Computed values

With PBE+U, we obtain for Ho₂FeTcO₆ (I4/m) (remark: 4f levels left out) a computed Eg sampled on the k-grid (possibly larger than the full-zone gap, set to 0 when less than 0.1 eV) of 1.11 eV.

Calculations on CaCo₃VO₈ (R3̄m) with DFT-r2SCAN yield a computed Eg sampled on the k-grid (possibly larger than the full-zone gap, set to 0 when less than 0.1 eV) of 0.28 eV.

With DFT-r2SCAN, we obtain for Cr₃Sn₂O₉ (Cc) a computed Eg sampled on the k-grid (possibly larger than the full-zone gap, set to 0 when less than 0.1 eV) of 0.43 eV.

With PBE+U, we obtain for Mn₂Co₃O₈ (Cmce) a computed Eg sampled on the k-grid (possibly larger than the full-zone gap, set to 0 when less than 0.1 eV) of 0.00 eV.

Calculations on CsCuMnF₆ (C2/c) with PBE+U yield a computed Eg sampled on the k-grid (possibly larger than the full-zone gap, set to 0 when less than 0.1 eV) of 0.74 eV.

With PBE+U, we obtain for LiCoHfO4 (Imma) a computed Eg sampled on the k-grid (possibly larger than the full-zone gap, set to 0 when less than 0.1 eV) of 1.97 eV.

With PBE+U, we obtain for La₅Os₃CoO₁₆ (P1̄) a computed Eg sampled on the k-grid (possibly larger than the full-zone gap, set to 0 when less than 0.1 eV) of 0.31 eV.

With DFT-PBE, we obtain for Sc₂Cr₉IrPt₂ (Cmcm) a computed Eg sampled on the k-grid (possibly larger than the full-zone gap, set to 0 when less than 0.1 eV) of 0.00 eV.

With DFT-PBE, we obtain for CoPd₅Tl₂B₂ (P4/mbm) a computed Eg sampled on the k-grid (possibly larger than the full-zone gap, set to 0 when less than 0.1 eV) of 0.00 eV.

With PBE+U, we obtain for Sr₂Cu₂CrO₅ (Immm) a computed Eg sampled on the k-grid (possibly larger than the full-zone gap, set to 0 when less than 0.1 eV) of 0.00 eV.

Calculations on VMn3P4O16 (Pm) with PBE+U yield a computed Eg sampled on the k-grid (possibly larger than the full-zone gap, set to 0 when less than 0.1 eV) of 0.22 eV.

With PBE+U, we obtain for Li₆PdV₂F₁₈ (C2) a computed Eg sampled on the k-grid (possibly larger than the full-zone gap, set to 0 when less than 0.1 eV) of 1.57 eV.